crystal & space group & case & theory & remark & magnetic moment [Bohr magnetons per atom] & measured \\
\hline
niobium tungsten vanadium oxide Nb$_2$WVO$_8$ & Cmm2, No. 35 & (010) slab, 6.8 Å film & revPBE & not the ground state & 0.2 & - \\
iron cobalt boride FeCoB & Ima2, No. 46 & (010) slab, 10.1 Å film & PBE & - & 1.1 & - \\
magnesium manganese germanide MgMnGe & P4/nmm, No. 129 & (100) slab, 3.9 Å film & vdW-DF-C09 & - & 1.1 & - \\
CrAu4 & I4/m & - & PBE & - & 0.8 & - \\
iron dichloride (FeCl$_2$) & P4$_2$/mnm, No. 136 & (100) slab, 14.8 Å film & PBE & not the ground state & 1.3 & - \\
manganese bismuth telluride MnBi$_2$Te$_4$ & R$\bar{3}$m, No. 166 & two-dimensional crystal, 1 layer & PBE+D3(BJ) & - & 0.7 & - \\
cobalt monoaluminide (CoAl) & P6$_3$/mmc, No. 194 & - & PBEsol & - & 0.3 & - \\
Rh-Co compound RhCo$_2$ & P$\bar{3}$m1, No. 164 & (10$\bar{1}$0) slab, 8.9 Å film & PBEsol & - & 1.3 & - \\
manganous sulfide (MnS) & Fm$\bar{3}$m, No. 225 & - & LDA & - & 1.7 & - \\
Mn-Au compound MnAu$_2$ & I4/mmm, No. 139 & - & PBE & - & 1.3 & saturation moment per atom = 1.13 μB (tetragonal, in a saturating field, field-induced ferromagnetic state, fields up to 300 kOe, pulsed-field magnetization) \\
V$_2$STe$_2$ & P$\bar{6}$m2, No. 187 & - & PBEsol & - & 0.2 & - \\
Co-Ni compound CoNi$_3$ & P6$_3$/mmc, No. 194 & - & WC & - & 0.9 & Co0.25Ni0.75 (alloy, fcc, Fm-3m): saturation moment per atom = 0.876 μB (298 K) \\
manganese cobalt oxide Mn$_2$CoO$_3$ & Immm, No. 71 & (001) slab, 8.9 Å film & PBEsol & - & 2.0 & - \\
Ir2Ni & P-3m1 & (0001) surface, 19.2 Å film & PBE & - & 0.1 & - \\
MoO2 & - & (100) film, about 9 Å thick & LDA & doubtful & 0.0 & - \\
FeCo2 & I4/mmm & (001) surface, 21.3 Å film & PBEsol & - & 1.9 & - \\
monoclinic chromic chloride & - & two-dimensional crystal, 1 layer & LDA & - & 0.8 & - \\
Ru-Al compound Ru$_2$Al$_3$ & - & (001) slab, about 7 Å thick, with Co for the outermost Al & PBE & - & 1.2 & - \\
manganese(II) metaphosphate (MnP$_2$O$_6$) & P$\bar{3}$1m, No. 162 & - & LDA+U & - & 0.6 & - \\
beta-manganese monoboride(001) surface & - & 8.2 Å film & PBE & - & 0.8 & - \\
titanium ruthenium oxide TiRuO$_4$ & Cmmm, No. 65 & (010) slab, 10.0 Å film & revPBE & - & 0.2 & - \\
manganese selenophosphate (MnPSe$_3$) & R$\bar{3}$, No. 148 & two-dimensional crystal, 2 layers & LDA & not the ground state & 0.9 & - \\
CoFe & Cmme & (010) surface, 5.9 Å film & PBEsol & - & 2.2 & - \\
Ni-Fe compound NiFe & R$\bar{3}$m, No. 166 & (10$\bar{1}$0) slab, 4.3 Å film & PBEsol & - & 1.8 & - \\
L12 Fe$_3$Ni & - & - & PBEsol & - & 1.5 & - \\
RuCoNiAl & F-43m & (110) surface, 6.1 Å film & PBEsol & - & 0.4 & - \\
nickelous oxide (NiO) & - & (001) slab, about 8 Å thick, with Mg for the outermost Ni & PBE & - & 0.5 & - \\
iron nickel oxide Fe$_2$NiO$_3$ & I4/mmm, No. 139 & (001) slab, 19.5 Å film & PBE & doubtful & 1.5 & - \\
vanadium platinum silicide VPtSi & F$\bar{4}$3m, No. 216 & (110) slab, 8.1 Å film & PBEsol & - & 0.3 & - \\
MnSb & P63/mmc & (11-20) surface, 6.0 Å film & PBE & - & 1.7 & - \\
Rh-Co compound RhCo & R$\bar{3}$m, No. 166 & (11$\bar{2}$0) slab, 9.1 Å film & PBEsol & - & 1.2 & - \\
Ni2GeSi & - & (100) film, about 9 Å thick, with V for the outermost Ge & PBEsol & - & 0.2 & - \\